First-principles data

Task: estimate the PBEsol result for AuNi (C2/m) (-1% biaxial strain in the (100) plane).
Answer: DOS near E<sub>F</sub> (about ±0.2 eV) 1.183 states/eV per atom, near-E<sub>F</sub> spin polarization -57.10 %, largest atomic spin magnetic moment 0.331 μB and average in-plane stress (tensile positive) -3.025 GPa

Task: estimate the PBE result for CPbTi<sub>2</sub> MAX phase.
Answer: DOS near E<sub>F</sub> (about ±0.2 eV) 0.523 states/eV per atom

Q: What does PBEsol give for CdSiTi<sub>2</sub> (Pmmm) (+3.6% shear strain between [010] and [100])?
A: The DOS near E<sub>F</sub> (about ±0.2 eV) is 0.915 states/eV per atom, the average Fermi velocity is 2.394 10⁵ m/s, the E<sub>strain</sub> is 5.782 meV atom⁻¹ and the shear stress component is 3.228 GPa.

Task: estimate the PBEsol result for O<sub>6</sub>PbRu<sub>2</sub>Sr (I-42m) (+1% biaxial strain in the (110) plane).
Answer: DOS near E<sub>F</sub> (about ±0.2 eV) 0.535 states/eV per atom, near-E<sub>F</sub> spin polarization -23.82 %, largest atomic spin magnetic moment 0.833 μB, E<sub>strain</sub> 2.364 meV atom⁻¹ and average in-plane stress (tensile positive) 3.262 GPa